First-principles data

HSE06 (partly with r2SCAN force constants) + T-matrix and Boltzmann transport predicts that a Ru atom occupying an Al lattice site (RuAl) in zinc-blende AlP (charge state +1, free-carrier scattering neglected, defect concentration 1 × 10²⁰ cm⁻³) (remark: the same calculation in r2SCAN missed its lab check on dopants that give free carriers; the defect's scattering is probably a little low) has a mean phonon-defect scattering rate (1 THz) of 0.28 ns⁻¹, a mean phonon-defect scattering rate (1.5 THz) of 1.7 ns⁻¹, a mean phonon-defect scattering rate (2 THz) of 8.5 ns⁻¹, a mean phonon-defect scattering rate (3 THz) of 150 ns⁻¹, a mean phonon-defect scattering rate (4 THz) of 84 ns⁻¹ and a mean phonon-defect scattering rate (6 THz) of 61 ns⁻¹.
PBEsol (partly with r2SCAN force constants) + T-matrix and Boltzmann transport gives an Au atom occupying an In lattice site (AuIn) in InAs (neutral defect with 2 unpaired electrons, concentration 1 × 10²⁰ cm⁻³) (remark: the same calculation in r2SCAN missed its lab check; leaves out scattering by the defect's spin or reorientation; from a small supercell, whose images affect the defect strongly; the host's gap nearly or wholly closes in this functional) a mean phonon-defect scattering rate (0.5 THz) of 1.3 ns⁻¹, a mean phonon-defect scattering rate (1 THz) of 81 ns⁻¹, a mean phonon-defect scattering rate (1.5 THz) of 64 ns⁻¹ and a mean phonon-defect scattering rate (2 THz) of 44 ns⁻¹.
PBEsol (partly with r2SCAN force constants) + T-matrix and Boltzmann transport predicts that a Co atom occupying a Ga lattice site (CoGa) in GaSb (defect conc. 1E20/cm3, q = -1, 3 unpaired e⁻, excl. free-carrier scattering) (remark: the same calculation in r2SCAN missed its lab check on dopants that give free carriers; the defect's scattering is probably a little low; leaves out scattering by the defect's spin or reorientation; the host's gap nearly or wholly closes in this functional) has a mean phonon-defect scattering rate (0.5 THz) of 0.049 ns⁻¹, a mean phonon-defect scattering rate (1 THz) of 1.2 ns⁻¹, a mean phonon-defect scattering rate (1.5 THz) of 16 ns⁻¹, a mean phonon-defect scattering rate (2 THz) of 20 ns⁻¹ and a mean phonon-defect scattering rate (3 THz) of 2.2 ns⁻¹.
PBEsol (partly with r2SCAN force constants) + T-matrix and Boltzmann transport predicts that Fe on Zr's site in monoclinic ZrO2 (P21/c) (charge -1, 5 unpaired electrons, no free-carrier scattering, 1e20 defects/cm³) (remark: the same calculation in r2SCAN missed its lab check on dopants that give free carriers; the defect's scattering is probably a little low; leaves out scattering by the defect's spin or reorientation; the host's anharmonic force constants fit less well than usual) has a mean phonon-defect scattering rate (1.5 THz) of 3.2 ns⁻¹, a mean phonon-defect scattering rate (2 THz) of 13 ns⁻¹, a mean phonon-defect scattering rate (3 THz) of 77 ns⁻¹, a mean phonon-defect scattering rate (4 THz) of 70 ns⁻¹, a mean phonon-defect scattering rate (6 THz) of 68 ns⁻¹ and a mean phonon-defect scattering rate (8 THz) of 85 ns⁻¹.